Task: estimate the hybrid DFT (HSE06) result for SrMgAgSn2 (I-4m2) (+3% uniaxial strain along [001]).
Answer: lowest zone-centre optic mode frequency (negative when imaginary) 48.47 1/cm

Q: What does PET-OMat-S (machine-learned potential) give for NbW2MoSi8 (Cmmm)?
A: The lowest zone-centre optic mode frequency (negative when imaginary) is 130.9 1/cm.